{"compound": "rutile SnO2", "system": "vacancy on the Sn sublattice (V_Sn), charge -1, spin 1/2, about C1 symmetry, nucleus: Sn with 6 O at 2.01 to 2.39 Å, 2.39 Å from the atom with the most spin", "method": "PBEsol on HSE06 geometries", "remark": "the state is in doubt", "spin density integrated over the atom's Voronoi cell [electrons]": -0.001}
{"compound": "CuAl2", "space_group": "I4/mcm, No. 140", "system": "Mn substituting for Al (Mn_Al)", "method": "r2SCAN", "partial charge on manganese from Bader analysis [e]": 0.30, "Mn site moment, m(Mn) [Bohr magnetons]": 3.77, "V_rel [Å3]": -1.0, "d_min(Mn-Cu) [Å]": 2.63, "d_min(Mn-Al) [Å]": 2.66}